DFT results

crystal  space group  system  functional  remark  result
SrLiSb  P-6m2, no. 187  -  AM05  doubtful: the gap is so narrow that the bands may be inverted  m_h* (harmonic average over directions) 0.395 m0
Sn5Si3C2  R3m  -  PBEsol  -  density of states N(E) averaged over approximately E_F ± 0.2 eV 0.475 states/eV per atom
Zr4CdGa  I422, no. 97  +2% axial strain along [110] at fixed cross-section  OFR2  -  density of states N(E) averaged over approximately E_F ± 0.2 eV 1.149 states/eV per atom
LiPbBi  P4/nmm, no. 129  -  PBEsol  -  volumetric mass density 8.902 g/cc; average nearest-neighbour interatomic distance 2.992 Å; lattice parameter a 4.741 Å; c-axis lattice parameter 7.024 Å; average nearest-neighbor distance at the 9-coordinate Bi site 3.152 Å